1. Bi2VSbO8 in #82: r²SCAN+D3(BJ) (remark: doubtful: the cell and its end members may not have kept one structure) mixing enthalpy with respect to I41/a BiVO4 and I41/a BiSbO4 13.15 meV/atom
2. RuPd5 in P-62m: MACE-MPA-0 (machine-learned potential) lowest zone-centre optic mode frequency (negative when imaginary) 75.14 cm^-1